Experimentally, unstrained SrFeO3 (cubic perovskite, Pm-3m) has an ordered moment of 2.7 μB (for Fe, spiral order, near-stoichiometric oxygen). We ran TM on cubic perovskite strontium ferrate(IV) (+4.5% [001] uniaxial strain, lateral dimensions fixed) and found that its mean density of states in a window of roughly ±0.2 eV centred on EF is 0.228 states/eV per atom, its spin polarisation in the vicinity of the Fermi level is -23.92 %, its highest spin magnetic moment among all atomic sites is 2.947 μ_B, its strain energy is 18.11 meV per atom and its axial stress under uniaxial loading (tensile positive) is 10.84 GPa.

When FeAu2Sb (I4/mmm) is calculated with DFT (r2SCAN) (remark: not the ground state), the mean density of states in a window of roughly ±0.2 eV centred on EF is 0.557 states/eV per atom, the mean magnitude of the group velocity on the Fermi surface is 5.783 10⁵ m/s, the spin polarisation in the vicinity of the Fermi level is -41.61 % and the highest spin magnetic moment among all atomic sites is 3.177 μ_B.

When PtNi2Al (I-4m2) is calculated with hybrid DFT (HSE06), the mean density of states in a window of roughly ±0.2 eV centred on EF is 0.282 states/eV per atom, the spin polarisation in the vicinity of the Fermi level is -13.30 % and the highest spin magnetic moment among all atomic sites is 1.024 μ_B.

We ran AM05 on SrRhSn (P4/nmm) (remark: doubtful: the result may owe much to the strain of another method's geometry) and found that its mean density of states in a window of roughly ±0.2 eV centred on EF is 0.853 states/eV per atom.